InGa3N3Sb in P3m1, +1% isotropic strain within the (0001) plane by rev-vdW-DF2 => volume 16.2 Å³ per atom